Calculated properties

formula & symmetry & system & functional & remark & result \\
\hline
ordered Ge0.0625Si0.9375 & P1 & - & a search for surface states (r2SCAN) & may differ on a face or cut of like energy & theoretical energy range of the band gap covered by surface states 0.76 eV \\
GaY3O6 & Cmc2_1 & face: (1 1 0), atoms: as cut & a search for surface states (r2SCAN) & - & theoretical energy range of the band gap covered by surface states 1.54 eV; theoretical extension of filled surface states into the gap from the valence band edge 0.48 eV; theoretical extension of empty surface states into the gap from the conduction band edge 1.06 eV \\